DFT results

- BiMg2ZnTe5 in P3m1, (10-13) surface: rev-vdW-DF2 surface energy 0.30 J/m2
- (110)-oriented LiPt4Sn7 surface in P-43m: DFT (r2SCAN) surface energy 0.77 J/m2
- (20-21)-oriented Rh3Ir surface in P6_3/mmc: DFT (r2SCAN) surface energy 2.41 J/m2
- (001)-oriented Lu2Co2Ga surface in Immm, no spin: DFT (PBEsol) surface energy 1.45 J/m2
- ZrWC2 in R-3m, (10-14) surface: DFT (r2SCAN) surface energy 1.45 J/m2
- GaAlGeO5 in P21/c, (011) surface: DFT (r2SCAN) surface energy 1.40 J/m2
- CuCdZnTe3 in C2/m, (001) surface: r2SCAN+rVV10 surface energy 0.18 J/m2
- (001)-oriented CsNaGe2O5 surface in P2_1/c: DFT (r2SCAN) surface energy 0.35 J/m2